Computed values

We ran r²SCAN-D4//ωB97X-D3(BJ) on dissociative attachment of an electron to an isolated Si(OH) molecule yielding OH⁻ and atomic Si (remark: not checked against measurements) and found that its thermodynamic energy threshold E_thr at 0 K is 3.36 eV.

When the gas-phase dissociative ionization e⁻ + MeCH=NH → HCNH⁺ + CH3 + 2 e⁻ (parent molecule: ethanimine) is calculated with PBE0-D3(BJ)//ωB97X-D3(BJ), the thermodynamic energy threshold E_thr at 0 K is 11.02 eV.

When the gas-phase dissociative ionization e⁻ + GeH2(vinyl) → GeH2 + C2H3⁺ + 2 e⁻ is calculated with r²SCAN-D4//ωB97X-D3(BJ) (remark: not checked against measurements), the thermodynamic energy threshold E_thr at 0 K is 11.37 eV.

We ran r²SCAN-D4//ωB97X-D3(BJ) on the gas-phase dissociative ionization e⁻ + Mo(dmae) → Mo⁺ + dmae + 2 e⁻ (dmae: 2-dimethylaminoethoxo) (remark: not checked against measurements) and found that its thermodynamic energy threshold E_thr at 0 K is 10.47 eV.

We ran PBE0-D3(BJ)//ωB97X-D3(BJ) on the reaction TaF3Cl(g) + e⁻ → TaF2Cl(g) + F⁻(g) (remark: not checked against measurements) and found that its thermodynamic energy threshold E_thr at 0 K is 2.54 eV.

We ran ωB97M-V//ωB97X-D3(BJ) on the gas-phase dissociative ionization e⁻ + SbO2Cl → SbOCl⁺ + O + 2 e⁻ (remark: not checked against measurements; unsure, as CCSD(T) disagrees) and found that its thermodynamic energy threshold E_thr at 0 K is 11.93 eV.

When electron-impact ion-pair formation from gas-phase MnCl(CO)2 giving Mn(CO)2⁺ and Cl⁻ is calculated with ωB97M-V//ωB97X-D3(BJ) (remark: not checked against measurements), the thermodynamic energy threshold E_thr at 0 K is 7.09 eV.

When the gas-phase dissociative electron attachment e⁻ + AlCl(NCO) → Al(NCO) + Cl⁻ is calculated with B2GP-PLYP-D3(BJ)//ωB97X-D3(BJ) (remark: not checked against measurements), the thermodynamic energy threshold E_thr at 0 K is -0.45 eV.

When the gas-phase dissociative ionization e⁻ + Hf(OMe)4 → Hf(OMe)3 + OCH3⁺ (rearranged) + 2 e⁻ is calculated with ωB97M-V//ωB97X-D3(BJ) (remark: not checked against measurements), the thermodynamic energy threshold E_thr at 0 K is 12.26 eV.

When the gas-phase dissociative electron attachment e⁻ + YH2(NH2) → YH2⁻ + NH2 is calculated with CCSD(T)//ωB97X-D3(BJ) (remark: not checked against measurements; spin-contaminated), the thermodynamic energy threshold E_thr at 0 K is 3.37 eV.

When the gas-phase dissociative electron attachment e⁻ + WEtF5 → WF5 + C2H5⁻ is calculated with ωB97M-V//ωB97X-D3(BJ) (remark: not checked against measurements), the thermodynamic energy threshold E_thr at 0 K is 2.09 eV.

When the gas-phase dissociative electron attachment e⁻ + BBr3(NCMe) → BBr2(NCMe) + Br⁻ (NCMe: acetonitrile) is calculated with r²SCAN-D4//ωB97X-D3(BJ) (remark: not checked against measurements), the thermodynamic energy threshold E_thr at 0 K is -0.60 eV.

When the gas-phase ion-pair formation e⁻ + SbH2(NMe2) → SbH(NMe2)⁺ + H⁻ + e⁻ is calculated with CCSD(T)//ωB97X-D3(BJ) (remark: not checked against measurements), the thermodynamic energy threshold E_thr at 0 K is 8.58 eV.

When dissociative attachment of an electron to an isolated Mo(PF3) molecule yielding PF3⁻ and atomic Mo is calculated with CCSD(T)//ωB97X-D3(BJ) (remark: not checked against measurements; a ground state's spin is unsure), the thermodynamic energy threshold E_thr at 0 K is 0.52 eV.

We ran CCSD(T)//ωB97X-D3(BJ) on the electron-induced ion-pair dissociation of gaseous BCl2(OH2) into H2O⁺ and BCl2⁻ (remark: not checked against measurements) and found that its thermodynamic energy threshold E_thr at 0 K is 11.40 eV.

We ran r²SCAN-D4//ωB97X-D3(BJ) on the gas-phase electron-impact dissociative ionization Ta(SH)3 + e⁻ → SH⁺ + Ta(SH)2 + 2e⁻ (remark: not checked against measurements; a ground state's spin is unsure; the neutral has a lower form) and found that its thermodynamic energy threshold E_thr at 0 K is 14.25 eV.